Within r²SCAN, the (010) surface of NaGe3P3 [Pmc21] is found to have a surface energy per unit area of 0.3 J m⁻².
Within r²SCAN, ScRuAl [P-6m2] is found to have a bulk modulus K of 126 GPa.
InZnAgSe3 [Cm] was studied in r²SCAN+rVV10, where its enthalpy of formation equals -0.6 eV/atom.
Si-site Ti (Ti(Si)) in delta′-SrSiO3 [P21/c] was studied in the study of a defect (r²SCAN, against HSE06's band edges, with one trapped carrier's self-interaction removed), where its formation energy of the defect with the Fermi level at mid-gap, under growth conditions that favour it equals 0.86 eV.
Within r²SCAN, C15 Al2Sc is found to have a crystallographic density D_x of 3.05 g/cm³, a formation energy with respect to competing phases of -52 meV/atom, a cohesion energy of 4.27 eV/atom and a DOS at the Fermi level of 0.57 per eV per atom. Experimentally, it has a density of 3.017 g/cm³ (X-ray density).
Pt8Sc [I4/mmm] was studied in r²SCAN, where its crystallographic density D_x equals 19.13 g/cm³, its formation energy with respect to competing phases equals -16 meV/atom, its cohesion energy equals 6.01 eV/atom and its DOS at the Fermi level equals 1.04 per eV per atom.
Within r²SCAN+U, SrNi2V2O8 [I41cd] is found to have a crystallographic density D_x of 4.67 g/cm³ and a formation energy with respect to competing phases of -8 meV/atom.
Within r²SCAN, a neutral Cu vacancy defect (v(Cu)) in GaCuOS [P4/nmm] is found to have a change in net magnetic moment per vacancy of 0.00 μB.
A Ne interstitial (Ne(i)) in L12 Ni3Ge was studied in r²SCAN, where its ΔV on adding one Ne atom equals 21.3 Å³ and its change in total magnetization of the cell upon insertion of one Ne atom equals 0.19 μB.
Within r²SCAN, the Be2Ge2AsP3(31-1) surface [C2] (remark: may be polar) is found to have a surface energy per unit area of 1.2 J m⁻².
Within r²SCAN, the (310) surface of LaZn11 [I41/amd] is found to have a surface energy per unit area of 1.2 J m⁻².
Pd15VB8 [Cm] was studied in r²SCAN, where its net spin moment equals 0.1 μ_B/atom.
Mo5Mn3Er8O28 [C2] was studied in r²SCAN+U, where its average volume per atom equals 12 Å³/atom.
Within r²SCAN, Al4Sr [I4/mmm] is found to have a net spin moment of 0.0 μ_B/atom.
the Rh3Si7(111) surface [Im-3m] was studied in r²SCAN, where its work function φ equals 4.8 eV.
Within HSEsol, WNbO5 [C2/c] is found to have an average volume per atom of 12 Å³/atom.
Within r²SCAN+rVV10, BeZnTe2 [P-4m2] is found to have an elongation ratio of the Wulff shape of 1, a flatness of the equilibrium crystal habit of 1.01, a proportion of the equilibrium particle surface occupied by the dominant facet type of 69 %, a Wulff-shape surface energy Σγ_hkl A_hkl/ΣA_hkl of 0.49 J m⁻², a formation energy E_f of 5 nm NPs of -0.377 eV/atom and a sphericity of the Wulff shape of 0.90.
Within r²SCAN, Zr2S3 [Fddd] is found to have an average volume per atom of 21 Å³/atom.
Within r²SCAN, Hg2BeTe3 [Cmc21] is found to have a crystallographic density D_x of 7.22 g/cm³, a formation energy with respect to competing phases of 18 meV/atom and a cohesion energy of 2.19 eV/atom.
Within r²SCAN+rVV10, Bi2SnLa4 [I-42d] is found to have a net spin moment of 0.3 μ_B/atom.
Within HSE, RaCaTi2O6 [P4/mmm] is found to have an average volume per atom of 12 Å³/atom.
Within r²SCAN+rVV10, a C interstitial (C(i)) in Zn4CdTe4Se [Imm2] is found to have a ΔV on adding one C atom of 7.7 Å³ and a change in total magnetization of the cell upon insertion of one C atom of 0.00 μB.
Within HSE06+D3, Pd4Te3I4 [P-1] is found to have an average volume per atom of 28 Å³/atom.
Within r²SCAN+rVV10, the (11-1) surface of PdGa3(NO2)4(NO3)16 [C2] (remark: perhaps lowered by a distortion) is found to have a surface energy per unit area of 0.2 J m⁻².